compound & system & method & remark & result \\
\hline
Cd on B's site beside a vacancy of N in free-standing monolayer h-BN & - & r2SCAN+rVV10 & - & most stable charge with Fermi level in mid gap 0.00 e \\
freestanding (111)-oriented cubic fluorite CeO₂ (Fm-3m) film 6 cation layers thick & 1×2 cell, bare, doped with 1 Hf for Ce per 102 Å² cell, dopants in the middle layers & one-shot HSE06 on r2SCAN+rVV10 orbitals and geometries & not checked against measurements; one-shot gaps come out too wide in this compound; the k-mesh can miss a band edge & electron affinity (mean of both faces) 2.75 eV; calculated band gap (counting any surface states) 4.39 eV \\